First-principles data

When ZrRh$_5$As (zirconium rhodium arsenide) [P4/mmm] is calculated with r2SCAN meta-GGA, the reflectance dip wavelength is 630 nm and the reflectance at the dip minimum is 51 %.
When CuMg2Ta2O8 [C2/c] is calculated with HSE06 hybrid DFT, the largest magnitude of the magnetisation integrated over one Cu-centred atomic sphere is 0.78 μB.
When Na3Bi2CrSe6 [C2/m] is calculated with r2SCAN + spin-orbit coupling, the chromium orbital moment m$_{orb}$ for the [1 0 0.05] spin direction is -0.006 μB and the orbital magnetic moment of chromium with spins along the b axis is -0.007 μB.
When the Mg-Zr-Ti compound MgZr$_3$Ti [C2/m] is calculated with r2SCAN meta-GGA, the spectral extent of optical hyperbolicity is 0.00 eV and the mean imaginary part of the interband dielectric function from 800 to 2500 nm is 50.
When Rb$_4$AcNp$_3$O$_{12}$ (rubidium actinium neptunium oxide) [C2/m] is calculated with r2SCAN+U, the average atomic basin volume of rubidium from Bader analysis is 23.3 Å^3, the average atomic basin volume of actinium from Bader analysis is 21.0 Å^3, the average atomic basin volume of neptunium from Bader analysis is 14.6 Å^3 and the average atomic basin volume of oxygen from Bader analysis is 15.3 Å^3.
When PbSe$_3$ (lead selenide) [P2$_1$/m] is calculated with r2SCAN+rVV10, the incompressibility is 20 GPa.
We ran r2SCAN meta-GGA on the Sc-Co-Zn compound Sc$_2$CoZn$_{16}$ [R3m] and found that its Co-site V$_{zz}$ is 0.35 ×10²¹ V/m², its asymmetry parameter η of the Co EFG tensor is 0.00, its absolute value of eQV_zz/h at the cobalt nucleus is 3.55 MHz and its highest NQR transition frequency for Co is 0.761 MHz.
When Na3V(SO4)3 [P-1] is calculated with HSE06 hybrid DFT, the largest magnitude of the magnetisation integrated over one V-centred atomic sphere is 1.56 μB.
We ran r2SCAN meta-GGA on the La-Mg-Sn compound LaMgSn$_2$ [I$\bar{4}$2m] and found that its ΔE$_f$ is -0.6 eV/atom.
We ran r2SCAN meta-GGA on CoP$_2$ (cobalt phosphide) [P2$_1$/c] and found that its Co-site V$_{zz}$ is -4.50 ×10²¹ V/m², its asymmetry parameter η of the Co EFG tensor is 0.88, its absolute value of eQV_zz/h at the cobalt nucleus is 45.7 MHz and its highest NQR transition frequency for Co is 8.98 MHz.
When TiPtZn [Cmcm] is calculated with r2SCAN meta-GGA, the shear modulus G is 53.7 GPa, the E is 146 GPa, the Poisson ratio is 0.36, the density is 11.1 g/cm3, the hydrostatic bulk modulus is 171 GPa and the elastic anisotropy (universal index) is 1.6.
We ran r2SCAN meta-GGA on the 99Ru Mössbauer parameters of Zr-Ti-Ru compound Zr$_2$Ti$_3$Ru [R$\bar{3}$m] and found that its Ru isomer shift δ (vs. Ru metal) is 0.28 mm/s, its quadrupole coupling eQV_zz at the Ru site is 1.19 mm/s, its Ru-site V$_{zz}$ is 15.3 ×10²¹ V/m² and its asymmetry parameter η of the Ru EFG tensor is 0.00.
When Fr$_2$PaF$_6$ (francium protactinium fluoride) [P$\bar{3}$m1] is calculated with r2SCAN meta-GGA, the magnetic polarization J is 0.058 T.
When the Ca-Ag-Bi compound Ca$_5$Ag$_2$Bi$_5$ [C2/m] is calculated with r2SCAN+rVV10, the Fermi-level DOS projected onto Ca 3d orbitals (per eV per Ca atom) is 0.21, the Fermi-level DOS projected onto Ag 4d orbitals (per eV per Ag atom) is 0.039, the Fermi-level DOS projected onto Bi 6s orbitals (per eV per Bi atom) is 0.010 and the Fermi-level DOS projected onto Bi 6p orbitals (per eV per Bi atom) is 0.37.
We ran r2SCAN+U+rVV10 on C20H28CoNa2O26 [P-1] and found that its E(VB) − E(VB−1) in the spin channel of the valence-band maximum is 0.30 eV and its E$_{VBM}$ − E$_{VBM}$(opposite spin) is 0.58 eV.
We ran r2SCAN+rVV10 on Rb2GeSb2 [Ibam] and found that its Rb 4p orbital occupancy per atom is 6.0, its barycentre of the filled part of the Rb 4p band referenced to the valence band edge E$_v$ is -12.06 eV, its Ge 4s orbital occupancy per atom is 1.4, its barycentre of the filled part of the Ge 4s band referenced to the valence band edge E$_v$ is -8.86 eV, its Ge 4p orbital occupancy per atom is 2.7 and its Sb 5s orbital occupancy per atom is 1.7.
We ran r2SCAN meta-GGA on the Ca-Au-Al compound Ca$_2$Au$_2$Al [C2/c] and found that its ε$_2$ at 3 eV excluding the intraband (Drude) term is 3.7 and its ε$_2$ at 5 eV excluding the intraband (Drude) term is 4.9.
When La2Ag4InSn3 [P-4m2] is calculated with r2SCAN meta-GGA, the elastic constant C$_{11}$ is 106 GPa, the elastic constant C$_{12}$ is 45.5 GPa, the elastic constant C$_{13}$ is 63.1 GPa, the elastic constant C$_{33}$ is 102 GPa, the elastic constant C$_{44}$ is 30.5 GPa and the elastic constant C$_{66}$ is 33.2 GPa.
We ran r2SCAN+rVV10 on KBePuSe$_3$ (potassium beryllium plutonium selenide) [P2$_1$/m] and found that its magnitude of m$_s$(Pu) with SOC is 4.63 μB and its total spin magnetic moment with spin-orbit coupling is 4.86 μB per formula unit.
When CaY$_2$Se$_4$ (calcium yttrium selenide) [Pnma] is calculated with r2SCAN+rVV10, the n-type DOS effective mass is 0.57 m0, the conduction band effective density of states N$_c$ at 300 K is 1.1e+19 per cm³, the gap to the next-higher conduction band is 0.17 eV, the valence-band hole effective mass is 0.64 m0, the hole DOS mass m$_{dh}$ is 1.0 m0 and the N$_v$ at 300 K is 2.7e+19 per cm³.
When Pd5HgSe [P4/mmm] is calculated with r2SCAN meta-GGA, the lightness (L*) is 82, the a* coordinate in CIELAB color space is 0.00, the CIELAB b* is 3 and the C* is 3.
When C$_{16}$H$_{22}$N$_2$ [P$\bar{1}$] is calculated with r2SCAN+rVV10, the Pugh's ratio B/G is 2.45, the longitudinal sound velocity v$_L$ is 3.99 km s⁻¹, the transverse speed of sound is 2.05 km s⁻¹, the average elastic wave velocity v$_m$ is 2.30 km s⁻¹, the Debye temperature (Θ$_D$) is 342 K and the minimum lattice thermal conductivity κ$_{min}$ is 1.1 W/m-K.
We ran r2SCAN+U shifted to the HSE06 gap on Ba$_2$MnO$_8$P$_2$ [P2$_1$/c] and found that its refractive index for 589 nm light polarised parallel to the b-axis is 1.69, its n(589 nm) nearly ⊥ bc is 1.70 and its refractive index at 7° from [001] at a wavelength of 589 nm is 1.70.
We ran r2SCAN meta-GGA on the La-Ru compound LaRu [P6$_3$/mmc] and found that its ρλ along the worst axis is 31.3 ×10⁻¹⁶ Ω m².
We ran r2SCAN meta-GGA on the Ti-Mo-Ni compound Ti$_2$MoNi [P4/mmm] and found that its reflectance at 450 nm is 55 %, its reflectance at 550 nm is 64 %, its reflectance at 633 nm is 62 % and its reflectance at 650 nm is 61 %.
When the Mg-Rh-In compound MgRhIn [P4$_2$/mmc] is calculated with r2SCAN meta-GGA, the spectral extent of optical hyperbolicity is 0.00 eV and the mean imaginary part of the interband dielectric function from 800 to 2500 nm is 6.2.
We ran r2SCAN meta-GGA on CoNi6Cu [P4/mmm] and found that its nearest-neighbour Co–Ni distance is 2.45 Å, its smallest nickel–nickel separation d$_{min}$ is 2.45 Å and its nearest-neighbour Ni–Cu distance is 2.47 Å.
We ran r2SCAN meta-GGA on the Zr-Cu-Sn compound Zr$_2$Cu$_2$Sn [P4/mbm] and found that its Sn 5p orbital occupancy per atom is 3.3 and its occupied Sn 5p band center relative to the Fermi level is -3.26 eV.
We ran r2SCAN meta-GGA on the Ni-Zn-Al compound Ni$_6$ZnAl [P4/mmm] and found that its Fermi-level DOS projected onto Ni 3d orbitals (per eV per Ni atom) is 0.59, its Fermi-level DOS projected onto Zn 3d orbitals (per eV per Zn atom) is 0.023 and its Fermi-level DOS projected onto Al 3p orbitals (per eV per Al atom) is 0.14.
We ran r2SCAN meta-GGA on Na$_2$PtRh$_2$Se$_6$ (sodium platinum rhodium selenide) [C2/m] and found that its Pt 5d orbital occupancy per atom is 8.4, its barycentre of the filled part of the Pt 5d band referenced to the valence band edge E$_v$ is -3.69 eV, its Rh 4d orbital occupancy per atom is 7.9, its barycentre of the filled part of the Rh 4d band referenced to the valence band edge E$_v$ is -2.13 eV, its Se 4p orbital occupancy per atom is 4.5 and its barycentre of the filled part of the Se 4p band referenced to the valence band edge E$_v$ is -2.94 eV.
We ran r2SCAN+rVV10 on C$_4$H$_{21}$NO$_6$ [P2$_1$/m] and found that its elastic constant C$_{11}$ is 21.3 GPa, its elastic constant C$_{12}$ is 8.7 GPa, its elastic constant C$_{13}$ is 10.7 GPa, its elastic constant C$_{22}$ is 32.6 GPa, its elastic constant C$_{23}$ is 11.3 GPa and its elastic constant C$_{33}$ is 29.9 GPa.
When the Cu-Ag compound CuAg$_9$ [Pmmm] is calculated with r2SCAN meta-GGA, the average volume per atom is 17 Å3/atom.